Simulation summary

Formula  Symmetry  Case  Method  Remark  Result
bixbyite In2O3  Ia-3  Ni on In's site, charge +1, on the In site with 6 O at 2.18 Å, atom: O with 1 Ni at 1.94 Å and 3 In at 2.21 to 2.27 Å, 1.9 Å from the defect  r²SCAN  -  Bader charge of O (ground state) -1.13 e; change in the Bader charge of O (from the perfect crystal) 0.16 e
hydroxylated wz-ZnO(0001) (5.6 μ-OH nm⁻²)  -  surface O atom (bonded to H and 2 Zn; accepting an H bond from O; 0.2 Å above the adsorbate-free surface's top heavy atom) beside reacted acetic acid (split into C2H3O2 (on Zn) and H (on O)), 0.92 nm⁻² coverage  r2SCAN on r2SCAN+rVV10 geometries  the slab has an unscreened polarization field; other products may be lower  Bader charge of O (ground state) -1.28 e; Bader charge of O (with the core hole, counting its charge) -0.80 e
monoclinic zirconium oxide  -  substitutional hafnium impurity at the zirconium site, charge 0, atom: O with 2 Zr at 2.05 to 2.16 Å and 1 Hf at 2.06 Å, 2.1 Å from the defect  r²SCAN  -  Bader charge of O (ground state) -1.30 e; change in the Bader charge of O (from the perfect crystal) 0.00 e
monoclinic hafnium dioxide  -  rhodium interstitial, charge state -1  r²SCAN  -  Bader charge of O (one atom 3.1 Å from the defect's centre, the higher in value of 2 sorts there) -1.30 e; Bader charge of Hf (one atom 4.9 Å from the defect's centre) 2.64 e
silanol-terminated SiO₂ (α-cristobalite, (101) face) with 4.9 single ≡Si–OH sites per nm²  -  O atom (in C2H6InO3; bonded to C and O) of the adsorbed product of the step O-InMe2* + O3 → O-InMe(CH2-OOOH)* (earlier: InMe3 binds at O-H and loses Me as CH4), 0.61 nm⁻² coverage  r2SCAN on r2SCAN+rVV10 geometries  the product may have lower forms  Bader charge of O (ground state) -0.54 e; Bader charge of O (with the core hole, counting its charge) -0.30 e; adsorbate's gain of Bader electrons with the core hole (which overstates the charge transfer) 0.12
bare Ge(100), with buckled dimers (p(2×2))  -  O atom (bonded to Mo) of intact adsorbed MoO2Cl2, coverage 0.78 per nm²  r2SCAN on r2SCAN+rVV10 geometries  less sure, as electrons probably drifted into a level that the hole pulls down  Bader charge of O (with the core hole, counting its charge) -0.52 e; adsorbate's gain of Bader electrons with the core hole (which overstates the charge transfer) 0.58
bare α-Al2O3(0001)  -  O atom (bonded to H and C, and to Al of the surface; donating an H bond to O) of intact adsorbed acetylacetone (enol), coverage 0.73 per nm²  r2SCAN on r2SCAN+rVV10 geometries  at best metastable, as a reacted form is lower  Bader charge of O (ground state) -1.29 e; Bader charge of O (with the core hole, counting its charge) -0.81 e; adsorbate's gain of Bader electrons with the core hole (which overstates the charge transfer) 0.17
TiN(001)–amorphous Al₂O₃–TiN(001) junction with O added at an areal density of 5.2 nm⁻²  -  O atom (bonded to 2 Al at 1.82 to 2.02 Å and 1 Ti at 1.86 Å; bonded to the added Al; 2.0 Å into the amorphous Al2O3 from the electrode's outer plane) at Al on Ti's site (2.0 Å into the amorphous Al2O3 from the electrode's outer plane) in a stack  r²SCAN  one small model of the interface; the stack has a lower, rebuilt form; includes a wider rearrangement of the stack; atoms move off their sites  Bader charge of O (ground state) -1.47 e; gain of electrons on the atom with a core hole (in the bands within about 1 eV of the Fermi level) 0.00
adsorbate-free Ru(0001)  -  O atom (bonded to C and Si, and to Ru of the surface) of intact adsorbed SiMe3(OEt), 0.99 nm⁻² coverage  r2SCAN on r2SCAN+rVV10 geometries  at best metastable, as a reacted form is lower  Bader charge of O (ground state) -1.36 e; Bader charge of O (with the core hole, counting its charge) -0.82 e; adsorbate's gain of Bader electrons with the core hole (which overstates the charge transfer) 0.37
0.25 ML O(fcc)/Ir(111)-(2×2)  -  surface O atom (bonded to Ir, and to P of the adsorbate; 0.9 Å above the adsorbate-free surface's top heavy atom) beside reacted PCl3 (split into Cl2P (on Ir and O) and Cl (on Ir)), 0.98 nm⁻² coverage  r2SCAN on r2SCAN+rVV10 geometries  other products may be lower  Bader charge of O (ground state) -1.30 e; Bader charge of O (with the core hole, counting its charge) -0.83 e
amorphous InGaZnO₄ with 6.9 OH groups/nm²  -  surface O atom (bonded to Ga and In, and to Ga of the adsorbate; 0.4 Å below the adsorbate-free surface's top heavy atom) beside the adsorbed product of the step O-GaEt2* + H2O → O-GaEt(OH)* + C2H6 (earlier: GaEt3 binds at O-H and loses Et as C2H6), 0.86 nm⁻² coverage  r2SCAN on r2SCAN+rVV10 geometries  one small patch, and a learned potential made the glass; the surface is metastable, as it has a lower form; the product may have lower forms  Bader charge of O (ground state) -1.29 e; Bader charge of O (with the core hole, counting its charge) -0.79 e
bare Pnma-NiSi(010) (shortest cell edge along b)  -  O atom (in Cl3OW; bonded to W, and to Si of the surface) of reacted WOCl4 (split into Cl3OW (on Ni and Si) and Cl (on Si)), 0.89 nm⁻² coverage  r2SCAN on r2SCAN+rVV10 geometries  the thin slab distorts; the surface is metastable, as it has a lower form; other products may be lower  Bader charge of O (ground state) -1.31 e; Bader charge of O (with the core hole, counting its charge) -0.85 e; adsorbate's gain of Bader electrons with the core hole (which overstates the charge transfer) 0.74
(101̄0) surface of AlN with one OH group bound to each outermost aluminum atom and one hydrogen atom to each outermost nitrogen atom  -  surface O atom (bonded to Al, and to Si of the adsorbate; level with the adsorbate-free surface's top heavy atom) beside reacted SiCl4 (split into Cl3Si (on O) and Cl (with no bond to the surface)), 1.08 nm⁻² coverage  r2SCAN on r2SCAN+rVV10 geometries  the surface is metastable, as it has a lower form; other products may be lower  Bader charge of O (ground state) -1.62 e; Bader charge of O (with the core hole, counting its charge) -0.92 e
rocksalt magnesia  -  hydrogen interstitial paired with a magnesium monovacancy, charge -1, atom: O with 1 H at 0.99 Å and 5 Mg at 2.16 to 2.23 Å, 1.0 Å from the defect  r²SCAN  -  Bader charge of O (ground state) -1.57 e; change in the Bader charge of O (from the perfect crystal) 0.10 e
gaseous triisopropoxooxovanadium (VO(OiPr)3)  -  O atom (bonded to C and V; one of 3 alike), isolated molecule  r2SCAN on r2SCAN+rVV10 geometries  -  Bader charge of O (ground state) -1.07 e; Bader charge of O (with the core hole, counting its charge) -0.66 e
monoclinic HZO  Pc  substitutional germanium impurity at the hafnium site, polar orthorhombic phase, Hf and Zr in alternate (001) planes, charge 0, atom: O with 1 Ge at 1.86 Å, 1 Hf at 2.22 Å and 1 Zr at 2.26 Å, 1.9 Å from the defect  r²SCAN  -  Bader charge of O (ground state) -1.32 e; change in the Bader charge of O (from the perfect crystal) 0.01 e